Computed values

Task: estimate the HSE06-D3(BJ)//r2SCAN+rVV10 result for the reaction Ru(tmm)(CO)3 → Ru(tmm)(CO)2* + CO (Ru(tmm)(CO)3 = tricarbonyl(trimethylenemethane)ruthenium) at a full inhibitor layer of butyltrihydroxysilane (bound by Si(nBu)(OH)3 → SiC4H11O3* + H*; 2.8 per nm²), less one molecule per cell, on methylated amorphous SiO2 (a model of SiOCH), with 2.8 Si-CH3 and 1.4 OH per nm² (1.45 nm² cell) (remark: not checked against measurements; from a constrained structure, not a true saddle; one patch of a glass that a learned potential made; the slab may have a lower form).
Answer: transition-state energy (relative to the separated reactants) 1.35 eV, activation barrier (from the adsorbed state) 2.16 eV and shift of the transition-state energy by the inhibitor (inhibited less uninhibited surface, each at its best site) 0.19 eV

Task: estimate the r2SCAN+rVV10 result for the reaction Ru(C6H6)(chd) → C12H13Ru* + H* (by C-H scission; Ru(C6H6)(chd) = (benzene)(1,3-cyclohexadiene)ruthenium) on clean (0001) facet of Ru (supercell area of 1.01 nm²) (remark: this method missed its lab check on barriers; crowded by its periodic images).
Answer: transition-state energy (relative to the separated reactants) -3.12 eV

Q: What does rev-vdW-DF2//r2SCAN+rVV10 give for the reaction Ru(tmm)(CO)3 → C7H5O3Ru* + H* (by C-H scission; Ru(tmm)(CO)3 = tricarbonyl(trimethylenemethane)ruthenium) at a full inhibitor layer of acetic acid (bound by AcOH → C2H3O2* + ½ H2; 7.4 per nm²) on clean (110) facet of W (supercell area of 1.48 nm²) (remark: not checked against measurements; from a constrained structure, not a true saddle; the inhibitors move aside, over an unknown barrier)?
A: The transition-state energy (relative to the separated reactants) is 5.08 eV, the activation barrier (from the adsorbed state) is 5.39 eV and the shift of the transition-state energy by the inhibitor (inhibited less uninhibited surface, each at its best site) is 10.08 eV.

Task: estimate the rev-vdW-DF2//r2SCAN+rVV10 result for the reaction [C5HF6O2]* + MoCl5 → Cl* + [C5HF6O2]MoCl4 at a full inhibitor layer of hexafluoroacetylacetone (enol) (bound by Hhfac + OH* → C5HO2F6* + H2O; 2.7 per nm²), less one molecule per cell, on amorphous Al2O3 with 7.2 OH per nm² (1.11 nm² cell) (remark: not checked against measurements; from a constrained structure, not a true saddle; one patch of a glass that a learned potential made; the slab has a lower form; the true top may be higher).
Answer: transition-state energy (relative to the separated reactants) 0.68 eV and activation barrier (from the adsorbed state) 1.25 eV

Q: What does HSE06-D3(BJ)//r2SCAN+rVV10 give for the reaction [C4H12NSi]H* + MoCl5 → [C4H12NSi]MoCl4* + HCl at a full inhibitor layer of bis(dimethylamino)dimethylsilane (bound by SiMe2(NMe2)2 + 2 H* → SiC4H13N* + C2H7N; 2.0 per nm²), less one molecule per cell, on amorphous WO3 with 4.1 OH per nm² (a model of tungsten's native oxide) (1.46 nm² cell) (remark: not checked against measurements; from a constrained structure, not a true saddle; one patch of a glass that a learned potential made)?
A: The transition-state energy (relative to the separated reactants) is 1.55 eV and the activation barrier (from the adsorbed state) is 3.41 eV.

Q: What does r2SCAN+rVV10 give for the reaction Ru(tmm)(CO)3 → Ru(tmm)(CO)2* + CO* (Ru(tmm)(CO)3 = tricarbonyl(trimethylenemethane)ruthenium) at a full inhibitor layer of butanethiol (bound by BuSH → C4H9S* + ½ H2; 5.9 per nm²) on bare Mo(110) (1.54 nm² cell) (remark: not checked against measurements; from a constrained structure, not a true saddle; the inhibitors move aside, over an unknown barrier)?
A: The transition-state energy (relative to the separated reactants) is 2.89 eV, the activation barrier (from the adsorbed state) is 3.27 eV and the shift of the transition-state energy by the inhibitor (inhibited less uninhibited surface, each at its best site) is 8.24 eV.

Task: estimate the optB88-vdW//r2SCAN+rVV10 result for the reaction O-H* + Ru(tmm)(CO)3 → O-Ru(CO)3(tmm·H)* (Ru(tmm)(CO)3 = tricarbonyl(trimethylenemethane)ruthenium) at a full inhibitor layer of butanethiol (bound by BuSH + OH* → C4H9S* + H2O; 3.3 per nm²) on a-HfO₂ with a surface OH coverage of 6.7 per nm² (supercell area of 1.19 nm²) (remark: not checked against measurements; from a constrained structure, not a true saddle; one patch of a glass that a learned potential made; the true top may be higher).
Answer: transition-state energy (relative to the separated reactants) 1.67 eV, activation barrier (from the adsorbed state) 2.51 eV and shift of the transition-state energy by the inhibitor (inhibited less uninhibited surface, each at its best site) 1.42 eV

Task: estimate the rev-vdW-DF2 on r2SCAN+rVV10 geometries result for the reaction P=O + NH3 → P(NH2)-OH of one molecule with one P=O bond in borophosphosilicate glass with three B and two P to 14 Si (modelled as Si28B6P4O75) (at one 1.46 Å bond picked for a low product, with the attacked P bonded to 4 O, and the double bond's O to 1 P) (remark: barely checked against measurements; the glass is a bond-switching model; probably about 0.2 eV too low, to judge by coupled cluster on molecules).
Answer: transition-state energy (relative to the free gas and the empty glass) 2.01 eV